Simulation summary

Si(100)-(2×1), with one I on each dimer atom, etch step (*Si)2(*SiI)SiI + I2(g) → (*Si)(*SiI)SiI2 + *SiI (I2 breaking the Si-Si back bond), 1.18 nm² cell | HSE06-D3(BJ)//r2SCAN+rVV10 with a ωB97M-V cluster correction (remark: not checked against measurements; includes the strain of a crowded layer) | binding energy of the reactant to the surface (negative if bound): -0.32 eV
a-InZnO (In:Zn = 1:2), In atom (with a share of the trapped electrons; neighbours O at 2.09, 2.30 and 2.31 Å; nearest metal Zn at 2.66 Å; 1.48 Å from the defect) at an O vacancy (charge 0; the missing O was bonded to 2 In and 2 Zn; nearest metals In at 1.5 Å, Zn at 1.9 Å, In at 2.6 Å, Zn at 3.0 Å and Zn at 3.0 Å) | LAK on r2SCAN geometries (remark: such values missed their lab check, which had only other elements; a learned potential made the glass) | ¹¹⁵In nuclear quadrupole coupling constant (C_Q): -469 MHz | η (EFG): 0.75
Ta at the Σ5 symmetric tilt grain boundary on the (210) plane with [001] tilt axis in fcc Cu, substitutional at the most compressed Cu site, one solute per 0.86 nm² | r2SCAN (remark: this method missed its lab check) | ΔE_seg (bulk Cu substitutional reference, negative = exothermic segregation): -0.03 eV
Nb (Im-3m), Mo migration by the vacancy mechanism, path: the lowest for long-range travel, on Nb's site, paired with a vacancy of Nb | PBEsol (remark: a rival form or path lies close; an unconfirmed saddle; this method missed its lab check) | lowest principal value of the migration dipole tensor, P_saddle − ⟨P_ground⟩ with the ground state averaged over its orientations (positive when it dilates the lattice): -4.2 eV | ΔP2 (ΔP1 ≤ ΔP2 ≤ ΔP3), principal values of the saddle-point elastic dipole minus the orientation-averaged ground-state dipole, positive = expansive: 2.4 eV | largest eigenvalue of ΔPij = Pij(saddle) − ⟨Pij(ground state)⟩ averaged over orientations (positive for lattice expansion): 2.4 eV
α-Al2O3 (R-3c), Br on O's site, net spin 0 μB at charge +1 and 1 μB at charge 0 | DD-r2SCAN + one-dimensional multiphonon theory with HSE06 coupling (remark: one charge is never the lowest (negative U); one vibration describes it poorly; from an extrapolated curve; other routes probably dominate; such values missed their lab check badly, and real capture can be far faster) | direct multiphonon electron capture cross-section at 300 K, charge state +1: 2.1e-19 cm²
α-quartz SiO2 (P3221, #154), pair made of arsenic incorporated on the silicon sublattice and germanium incorporated on the silicon sublattice, charge 0, spin 1/2, about C1 symmetry, nucleus: O with 1 Si at 1.62 Å and 1 As at 1.74 Å, 1.74 Å from the atom with the most spin | HSE06 (remark: this charge is never the stable one) | isotropic part of the ¹⁷O hyperfine tensor: -50.8 MHz | axial component of the ¹⁷O hyperfine tensor, (A∥ − A_iso)/2: -4.52 MHz | ¹⁷O quadrupole coupling constant: -7.98 MHz | quadrupole asymmetry parameter: 0.30 | spin density integrated over the atom's Voronoi cell: 0.026 electrons | site-projected net spin of s character (PAW sphere): 0.006 electrons
tetragonal BaCu8P4 (I4/m, #87), r2SCAN-relaxed structure | r2SCAN with spin–orbit coupling | Sharvin conductance per unit area through the (001) plane: 0.481 ×10¹⁵ S/m² | Sharvin conductance per unit area through the (100) plane: 0.258 ×10¹⁵ S/m² | Sharvin conductance per unit area through the (110) plane: 0.263 ×10¹⁵ S/m² | Sharvin conductance per unit area through the (101) plane: 0.465 ×10¹⁵ S/m² | Sharvin conductance per unit area through the (111) plane: 0.452 ×10¹⁵ S/m²
bare Co(0001), C atom (bonded to 3 H and Si; one of 3 alike) of intact adsorbed SiMe3Cl, coverage 1.19 per nm² | r2SCAN ΔSCF on r2SCAN+rVV10 geometries (remark: not checked against measurements; at best metastable, as a reacted form is lower) | initial-state part of the C 1s shift (relative to C bonded to 3 H and Si in gaseous SiMe3Cl, after adding the adsorbate-free surface's work function): 1.01 eV